First-principles data

With PBEsol ΔSCF on r2SCAN+rVV10 geometries, we obtain for a surface Hf atom (bonded to 3 O and 3 F, and to O of the adsorbate; 2.7 Å below the adsorbate-free surface's top heavy atom) beside intact adsorbed H2O on F-terminated amorphous HfO2 (6.7 F nm⁻²) (surface coverage 0.84 nm⁻²) (remark: its lab check passed, but had no case like this; one small patch, and a learned potential made the glass; the surface is metastable, as it has a lower form; a bond of the surface opens; less sure for a transition metal in a compound) a Hf 4f7/2 CLS relative to the substrate component of 0.67 eV.